Calculations on the (100) surface of AgZn2AlSe4 in I-42m (8.6 Å film) with r2SCAN yield an EA of 4.38 eV.